Simulation summary

[ωB97X-D3(BJ)] gas-phase reaction between MoOF4 and CH3OH yielding the addition product Mo(CH3O)(OH)F4: Hirshfeld charge of the molybdenum atom in the product = 1.07 e
[r2SCAN+rVV10] P42/nmc tetragonal ZrO2 containing 12.5% lutetium and 12.5% tantalum on the metal sites, 0 GPa, Zr24Lu4Ta4O64 quasirandom supercell, single configuration (remark: not checked against measurements): shortest lattice parameter of the pseudocubic cell = 5.091 angstrom, length of the middle pseudocubic axis = 5.108 angstrom, longest cell edge in the pseudocubic setting = 5.187 angstrom
[RPBE//rev-vdW-DF2] CH2NH2(ads) → CH2(ads) + NH2(ads) on mixed-terminated (Ni/Si) NiSi(111) (remark: not checked against measurements): energy change of the surface reaction, each species adsorbed on its own = -0.68 eV
[r2SCAN-D4/SMD//B3LYP-D4] rupture of the Si–Si bond in Si(OH)3-SiH3 (a cluster representing silicon) by hydrolysis in aqueous medium with HF as promoter, 3 added explicit waters, c(etchant) = 1 mol/L, along the associative path (remark: this method missed its lab check): Gibbs energy change ΔG for forming the prereaction complex from the separated reactants at 25 °C = 16.4 kJ/mol, G_rel of the intermediate (adduct, 25 °C, separated reactants as reference) = 64.8 kJ/mol, G(TS2) − G(separated reactants) for Si–Si breaking with 5 H transfers at 25 °C = 97.1 kJ/mol, ΔG of the product complex vs. separated reactants (25 °C) = -89.0 kJ/mol
[r2SCAN+rVV10] amorphous SiO2 bearing 4.1 silicon-bound CH3 groups per square nanometer, C atom (in a molecule with no bond to the surface; bonded to O and Co; one of 6 alike) of intact adsorbed dicobalt hexacarbonyl tert-butylacetylene, surface concentration Γ = 0.69 nm⁻² (remark: one small patch, and a learned potential made the glass): interatomic distance between bonded C and O atoms = 1.14 angstrom, interatomic distance between bonded C and Co atoms = 1.78 angstrom, height relative to the topmost heavy atom of the surface before adsorption = 2.3 angstrom
[LAK + Boltzmann transport with a constant mean free path] fcc lanthanum, after r2SCAN structural relaxation (remark: not checked against measurements; the structure isn't fully relaxed; the lattice has imaginary phonons at 295 K in one or more functionals): [ρ(B) − ρ(0)]/ρ(0) (orbital, B ⊥ J, mean of three axes, Bλ = 100 T nm) = 1.1 %, [ρ(B) − ρ(0)]/ρ(0) (orbital, B ⊥ J, mean of three axes, Bλ = 1000 T nm) = 33 %, three-axis-averaged longitudinal orbital magnetoresistance at Bλ = 100 T·nm = 0.77 %, three-axis-averaged longitudinal orbital magnetoresistance at Bλ = 1000 T·nm = 19 %
[HISS] nitrogen vacancy near the Si2N2O/Si(001) interface, depth 1.7 Å in a-Si2N2O from interface 2, site with 3 Si bonds, Fermi level at the Si valence-band maximum, referenced to N2 molecules (remark: one site in one model; not checked against measurements): defect formation energy in charge state 0 = 3.86 eV, defect formation energy in charge state -1 = 5.19 eV
[rev-vdW-DF2 with HSE06 band edges] indium antimonide, Mo interstitial defect (Mo_{i}), atoms exchanged with reservoirs of the pure elements (remark: an unsure finite-size correction; a lower state may be missing; not checked against measurements): ΔHf (EF = E_VBM + Eg/2) = 3.64 eV, ground-state defect charge for EF − EV = Eg/2 = 2 e
[PBE0-D3(BJ) on r2SCAN+rVV10 geometries] Si2N2O in non-crystalline form, reaction Si-N + HBr → Si-Br + H-N of one molecule with one Si-N bond, at one Si–N bond (1.72 Å) chosen for its low-lying transition state, where the attacked Si has 1 O and 3 N neighbors and the leaving N has 3 Si, at 87° and 122° to the bond (remark: barely checked against measurements; a learned potential made the glass; probably about 0.2 eV too low, to judge by coupled cluster on molecules; the highest of 2 saddles; the attacked bond doesn't fully break): transition state energy ETS (referenced to the free gas and pristine glass) = 0.48 eV, transition-state energy above the molecule's lowest state beside the bond = 0.25 eV
[HSE06-D3//r2SCAN+rVV10] BCl3 adsorbed on fluorinated monoclinic ZrO2(-111), with 18.0 F per nm², coverage 0.75 per nm², intact (remark: not checked against measurements; the surface is metastable, as it has a lower form; a bond of the surface opens): adsorption energy E_ads (negative = exothermic) = -0.45 eV
[harmonic transition-state theory on rev-vdW-DF2] the reaction (Cp)* → CHCHCHCHCH* on Si-terminated PtSi(011) (axes b < a < c) (remark: this method missed its lab check on barriers): log10 k_fwd (s⁻¹) at 200 °C = -4.5, log10 k_fwd (s⁻¹) at 300 °C = -1.2, log10 k_fwd (s⁻¹) at 400 °C = 1.1, log10 kr (s⁻¹) for the reverse reaction at 300 °C = 0.2
[r²SCAN] low-density a-InGaZnO4 model with ρ = 4.75 g·cm⁻³, O atom (bonded to 1 In and 2 Ga; 3.74 Å from the defect) at interstitial H (charge -1; as H on metal; nearest metals Zn at 1.7 Å, In at 2.1 Å, Zn at 2.9 Å, In at 2.9 Å and Ga at 3.3 Å) (remark: not checked against measurements; a learned potential made the glass; usually not the lowest form at this charge; without the cell's charged background, about 0.2 eV higher per unit of positive charge; with the core hole its sign may differ): initial-state ΔBE(O 1s) vs. the O mean in the defect-free film = 0.43 eV, O 1s binding energy shift without final-state effects, relative to the same atom in the absence of the defect = -0.22 eV
[rev-vdW-DF2//r2SCAN+rVV10] clean Mo(110), reaction Mo(CO)6 → Mo(CO)5* + CO* at a full inhibitor layer of methanethiol (bound by MeSH → CH3S* + ½ H2; 7.8 per nm²), less one molecule per cell,, A = 1.54 nm² per cell (remark: not checked against measurements; other bonds change too; the inhibitors move aside, over an unknown barrier): ΔE_rxn (separated reactants → adsorbed products) = -0.13 eV
[transition-state theory on r2SCAN+rVV10] a-Ta2O5 with a surface OH coverage of 4.7 per nm², reaction O-H* + Ru(EtCp)2 → O-Ru(EtCp)* + EtCpH (Ru(EtCp)2 = bis(ethylcyclopentadienyl)ruthenium) at a full inhibitor layer of aniline (bound by aniline + OH* → C6H6N* + H2O; 3.9 per nm²), less one molecule per cell,, A = 1.27 nm², P = 10 Pa (remark: not checked against measurements; crowded by its periodic images; from a constrained structure, not a true saddle; one patch of a glass that a learned potential made; the slab has a lower form; with estimated vibrations): Arrhenius activation energy referenced to the adsorbed state at 250 °C = 1.08 eV, log10 of the frequency factor for reaction of the adsorbed molecule in s⁻¹ at 250 °C = 12.0, log10(k/s⁻¹) from the adsorbed state at 250 °C = 1.6, log10 of the site-normalised forward rate (s⁻¹) at 250 °C, reverse step neglected = -6.3
[transition-state theory on rev-vdW-DF2//r2SCAN+rVV10] clean Cu(111), reaction Hf(OiPr)4 → Hf(OiPr)3* + OiPr* (Hf(OiPr)4 = tetraisopropoxohafnium) at a full inhibitor layer of acetylacetone (enol) (bound by Hacac → C5H7O2* + ½ H2; 2.7 per nm²), A = 1.48 nm², P = 10 Pa (remark: not checked against measurements; a product has no bond to the surface, and might desorb; an unconfirmed saddle; includes a rearrangement of the surface; the inhibitors move aside, over an unknown barrier; with estimated vibrations): common logarithm of the rate coefficient for the reverse process (per second) at 250 °C = 0.5
[optB88-vdW//rev-vdW-DF2] the reaction 2 Mo(s) + B2H6(g) → 2 MoB(s) + 3 H2(g) (remark: not checked against measurements): E_elec(products) − E_elec(reactants) = -1.77 eV, free energy of reaction, ΔGr, at 200 °C and a partial pressure of 1 bar for each gas = -3.10 eV, free energy of reaction, ΔGr, at 300 °C and a partial pressure of 1 bar for each gas = -3.30 eV, free energy of reaction, ΔGr, at 400 °C and a partial pressure of 1 bar for each gas = -3.51 eV